Task: estimate the PBEsol result for a (100)-oriented surface of Sc5InN6 (C2/m) (t_film = 9.5 Å).
Answer: electron affinity 3.01 eV

Task: estimate the HSE06@PBE result for a two-dimensional crystal of In2GaSe3 (P1) (1L nanosheet).
Answer: electron affinity 3.88 eV

Task: estimate the PBEsol result for the (010) surface of GaBO2S (Ima2) (9.0 Å film).
Answer: electron affinity 5.17 eV

Task: estimate the HSE06@PBE result for a neutral vacant H site (Va_H) (site 2 of 2) in a sheet of CaH4CdO4 (periodic cell with 20 atoms) (remark: doubtful).
Answer: electron affinity 3.37 eV

Task: estimate the HSE06 result for the (110) surface of rock-salt BaTe (Fm-3m) (19.7 Å film).
Answer: electron affinity 2.48 eV
In the lab, BaTe (cubic, Fm-3m) shows an electron affinity of 1.43 eV (298 K).

Q: What does LDA give for a two-dimensional crystal of In4Te2SeS (Cm) (1L nanosheet) (remark: doubtful)?
A: The electron affinity is 4.52 eV.

Task: estimate the PBEsol result for a (11-20)-oriented surface of Cd2MgS3 (P3m1) (t_film = 4.1 Å).
Answer: electron affinity 3.72 eV

Q: What does LDA give for a sheet of HfZr2Se6 (C2/m) (2 layers)?
A: The electron affinity is 5.52 eV.